Calculated properties

Compound  Space group  Case  Theory  Result  observed
Cs4Cu2Cd5S8  C2  -  r2SCAN meta-GGA  modulus of elasticity in shear 13 GPa; Young modulus 33 GPa  -
CeHf3O8  P-1  -  HSE06 hybrid DFT  net magnetization 0.00 μB per atom  -
BaCa(O2)2  P-1  -  r2SCAN meta-GGA  modulus of elasticity in shear 37 GPa; Young modulus 96 GPa  -
Nb2WO3  P4/mmm  (100) surface plane  r2SCAN meta-GGA  surface energy σ 1.69 J m-2  -
Cd2AsP  P2_1/c  -  HSE06 hybrid DFT  net magnetization 0.00 μB per atom  -
InTe-II  -  -  DFT (PBEsol)  mass density 6.89 g/cm³; energy relative to the most stable decomposition products -25 meV per atom; electronic DOS g(EF) 0.44 per eV per atom  InTe (tetragonal, I4/mcm): density = 6.29 g/cm³
K4TaNb3O8F8  P2/c  -  r²SCANh  net magnetization 0.00 μB per atom  -
Ca3SnTe4  Pm-3m  -  HSE06 hybrid DFT  calculated band-gap energy 0.70 eV  -
Sc2GeAsO2  P2_1/m  -  r2SCAN meta-GGA  net magnetization 0.00 μB per atom  -
TiN  P6_3/mmc  -  anisotropic Eliashberg theory in r²SCAN  superconducting transition temperature from anisotropic Eliashberg theory with the r2SCAN functional 2.6 K  TiN (NaCl type, Fm-3m): superconducting temperature = 5.5 K (4% vacancies)
ScNbO4  I4_1md  wavelength: 193  HSE06 with independent particles, at long wavelengths  HSE06 independent-particle refractive index in the long-wavelength limit 2.13; static-limit birefringence Δn(0) at the HSE06 independent-particle level 0.100  -
Ge2Te3  R-3  -  r²SCAN+rVV10  κph,a (300 K, r2SCAN BTE) 0.93 W/(m K); κph(300 K) parallel to b from the Peierls–Boltzmann equation at the r²SCAN level 0.93 W/(m K); lattice thermal conductivity along the c axis at 300 K (BTE, r2SCAN) 0.50 W/(m K); Λ at κ_cum/κL = 0.5 (r2SCAN phonon BTE, 300 K) 59.6 nm; isotopically pure average lattice thermal conductivity at 300 K (r2SCAN, BTE) 0.79 W/(m K); proportion of heat-carrying phonon scattering due to four-phonon interactions in an r2SCAN BTE calculation at 300 K 7.0 %  -
CaSnN2  R-3m  -  r²SCAN, at 300 K with vibrations  r2SCAN volume at 300 K including vibrational effects 13.22 Å^3/atom  -
Sc3TcC4  Immm  (001) surface  r2SCAN meta-GGA  surface energy σ 1.84 J m-2  -
KNb3O6(SeO3)2  R32  (01-15) surface plane  r2SCAN meta-GGA  surface energy σ 0.40 J m-2  -
Nb3Mo4  R-3m  (01-12) surface plane  r2SCAN meta-GGA  surface energy σ 3.25 J m-2  -